Computed values

We ran LDA on MnNbSi2 (manganese niobium silicide) in P21 ([010] axis strained uniaxially by +1.6%) and found that its near-Fermi-level density of states (DOS, window half-width ≈ 0.2 eV) is 0.804 states/eV per atom, its spin polarization ratio near the Fermi energy is -9.42 % and its max. atomic spin moment ms is 0.509 μB.
We ran LDA on VO2 (vanadium oxide) in P42/mnm (lattice fixed to that of NbO2) and found that its near-Fermi-level density of states (DOS, window half-width ≈ 0.2 eV) is 0.734 states/eV per atom, its spin polarization ratio near the Fermi energy is 98.37 % and its max. atomic spin moment ms is 1.074 μB.
When MoReSTe3 in P3m1 is calculated with PBE+D3(BJ), the near-Fermi-level density of states (DOS, window half-width ≈ 0.2 eV) is 0.526 states/eV per atom.
When Al2AsN in Cm (+0.5% biaxial strain in the (010) plane) is calculated with r²SCAN, the near-Fermi-level density of states (DOS, window half-width ≈ 0.2 eV) is 0.018 states/eV per atom, the E_strain is 0.496 meV/atom and the ⟨σ∥⟩ (tension positive) is 1.055 GPa.
When PbHgTe2 (lead mercury telluride) in R-3m (under 2 GPa pressure) is calculated with r²SCAN, the near-Fermi-level density of states (DOS, window half-width ≈ 0.2 eV) is 0.323 states/eV per atom and the average band velocity magnitude at EF is 6.632 10⁵ m/s.
When cubic perovskite BaRuO3 is calculated with r²SCAN, the near-Fermi-level density of states (DOS, window half-width ≈ 0.2 eV) is 0.256 states/eV per atom, the spin polarization ratio near the Fermi energy is -50.87 % and the max. atomic spin moment ms is 1.607 μB.
We ran GGA-PBE on the Ru-Co-Al compound RuCoAl2 in P4/mmm and found that its near-Fermi-level density of states (DOS, window half-width ≈ 0.2 eV) is 0.551 states/eV per atom and its average band velocity magnitude at EF is 3.941 10⁵ m/s.
We ran GGA-PBE on the Li-Y-Cu compound LiYCu4 in F-43m ([110] axis strained uniaxially by -2.25%) and found that its near-Fermi-level density of states (DOS, window half-width ≈ 0.2 eV) is 0.600 states/eV per atom, its E_strain is 1.308 meV/atom and its uniaxial stress σ (positive in tension) is -1.685 GPa.
When ordered GaP0.25Sb0.75 in Pmm2 (lattice fixed to that of In4PSb3) is calculated with r²SCAN, the near-Fermi-level density of states (DOS, window half-width ≈ 0.2 eV) is 0.025 states/eV per atom, the Voigt–Reuss–Hill shear modulus is 25.63 GPa, the aggregate Young's modulus Y (VRH) is 51.73 GPa, the ν_VRH is 0.009, the polycrystalline P-wave velocity is 3.472 km/s and the polycrystalline shear wave velocity is 2.444 km/s.
We ran optB88-vdW on TaSn2S3Se3 in P3m1 (under 1 GPa pressure) and found that its near-Fermi-level density of states (DOS, window half-width ≈ 0.2 eV) is 0.279 states/eV per atom.
We ran RPBE on Zr2NO in R-3m and found that its near-Fermi-level density of states (DOS, window half-width ≈ 0.2 eV) is 0.394 states/eV per atom and its average band velocity magnitude at EF is 7.135 10⁵ m/s.
When NiPdSi2 (nickel palladium silicide) in P21 is calculated with r²SCAN, the near-Fermi-level density of states (DOS, window half-width ≈ 0.2 eV) is 0.270 states/eV per atom.
We ran GGA-PBE on Cr3VSi4 in R3 and found that its near-Fermi-level density of states (DOS, window half-width ≈ 0.2 eV) is 0.935 states/eV per atom.
We ran PBE+D3(BJ) on LiTi3O6 (lithium titanium oxide) in P-3m1 and found that its near-Fermi-level density of states (DOS, window half-width ≈ 0.2 eV) is 0.534 states/eV per atom, its spin polarization ratio near the Fermi energy is 80.24 % and its max. atomic spin moment ms is 0.408 μB.
We ran PBE+D3(BJ) on Pt3SSe5 in P3m1 and found that its near-Fermi-level density of states (DOS, window half-width ≈ 0.2 eV) is 0.218 states/eV per atom.
When ordered Ti0.5Hf0.5 in Pmm2 (+2% strain along [100], no Poisson relaxation) is calculated with GGA-PBEsol, the near-Fermi-level density of states (DOS, window half-width ≈ 0.2 eV) is 0.943 states/eV per atom, the E_strain is 4.981 meV/atom and the uniaxial stress σ (positive in tension) is 4.525 GPa.
When rhombohedral Bi in R-3m (applied [1-100]–[0001] shear of +4.5%) is calculated with revPBE+D3(BJ) (remark: doubtful: the k-mesh, or the interpolation on it, may be too coarse), the near-Fermi-level density of states (DOS, window half-width ≈ 0.2 eV) is 0.073 states/eV per atom.
We ran GGA-PBEsol on a two-dimensional (2D) nanosheet of ordered NbS0.5Se1.5 and found that its near-Fermi-level density of states (DOS, window half-width ≈ 0.2 eV) is 0.851 states/eV per atom and its mean in-plane stiffness (2D Young's modulus) is 86.20 N/m.
When Ta in Im-3m is calculated with GGA-PBEsol, the near-Fermi-level density of states (DOS, window half-width ≈ 0.2 eV) is 1.305 states/eV per atom, the average band velocity magnitude at EF is 6.148 10⁵ m/s and the melting temperature is 3007 K. Measurements on it find a melting point of 2996 °C, or 3269 K (cubic).
When the Co-Ni-Cu compound CoNi2Cu in R3m is calculated with PBE+D2, the near-Fermi-level density of states (DOS, window half-width ≈ 0.2 eV) is 1.000 states/eV per atom, the average band velocity magnitude at EF is 3.065 10⁵ m/s, the spin polarization ratio near the Fermi energy is -64.97 % and the max. atomic spin moment ms is 1.728 μB.
When Mn3Te4 (manganese telluride) in R-3m is calculated with GGA-PBE, the near-Fermi-level density of states (DOS, window half-width ≈ 0.2 eV) is 0.690 states/eV per atom, the spin polarization ratio near the Fermi energy is 27.56 % and the max. atomic spin moment ms is 3.717 μB.
When Hf2Zr2TiN5 (hafnium zirconium titanium nitride) in R-3m is calculated with rev-vdW-DF2 (remark: doubtful: the k-mesh, or the interpolation on it, may be too coarse), the near-Fermi-level density of states (DOS, window half-width ≈ 0.2 eV) is 0.358 states/eV per atom.
We ran PBEsol+SOC on rock-salt CdO (lattice fixed to that of CaO) (remark: doubtful) and found that its near-Fermi-level density of states (DOS, window half-width ≈ 0.2 eV) is 0.056 states/eV per atom.
When La2BiAlO6 (lanthanum bismuth aluminum oxide) in P4/mmm is calculated with GGA-PBE (remark: doubtful), the near-Fermi-level density of states (DOS, window half-width ≈ 0.2 eV) is 0.510 states/eV per atom.
When the Pt-Ni-Cu-Al compound PtNi2CuAl2 in P4mm is calculated with r²SCAN, the near-Fermi-level density of states (DOS, window half-width ≈ 0.2 eV) is 0.430 states/eV per atom.
We ran PW91 on ordered W0.5Mo0.5N in P-3m1 and found that its near-Fermi-level density of states (DOS, window half-width ≈ 0.2 eV) is 0.435 states/eV per atom and its average band velocity magnitude at EF is 7.375 10⁵ m/s.
We ran GGA-PBEsol on HfV2N3 (hafnium vanadium nitride) in P-3m1 and found that its near-Fermi-level density of states (DOS, window half-width ≈ 0.2 eV) is 0.700 states/eV per atom.
We ran r²SCAN on the Ti-Pt-Al compound TiPt4Al in F-43m and found that its near-Fermi-level density of states (DOS, window half-width ≈ 0.2 eV) is 0.696 states/eV per atom.
We ran AM05 on CoNiAl2 in P21 (-3% uniaxial strain along [100], other dimensions held) and found that its near-Fermi-level density of states (DOS, window half-width ≈ 0.2 eV) is 0.732 states/eV per atom.
We ran GGA-PBE on a two-dimensional (2D) nanosheet of HfVS4 (hafnium vanadium sulfide) (in-plane uniaxial ε = +1.6%, ⊥ shortest lattice translation) and found that its near-Fermi-level density of states (DOS, window half-width ≈ 0.2 eV) is 0.482 states/eV per atom, its spin polarization ratio near the Fermi energy is 96.13 %, its max. atomic spin moment ms is 1.042 μB, its E_strain is 1.743 meV/atom and its uniaxial membrane stress (negative in compression) is 1.101 N/m.
We ran AM05 on the Fe-Pt-Ni compound FePtNi2 in Pmmm (-2.4% (001) biaxial strain) and found that its near-Fermi-level density of states (DOS, window half-width ≈ 0.2 eV) is 0.973 states/eV per atom, its average band velocity magnitude at EF is 2.882 10⁵ m/s, its spin polarization ratio near the Fermi energy is -43.52 % and its max. atomic spin moment ms is 2.762 μB.
When the Ru-Ni compound Ru3Ni in P-6m2 (+3% (0001) biaxial strain) is calculated with GGA-PBEsol, the near-Fermi-level density of states (DOS, window half-width ≈ 0.2 eV) is 0.995 states/eV per atom, the average band velocity magnitude at EF is 4.014 10⁵ m/s, the E_strain is 41.63 meV/atom and the ⟨σ∥⟩ (tension positive) is 16.26 GPa.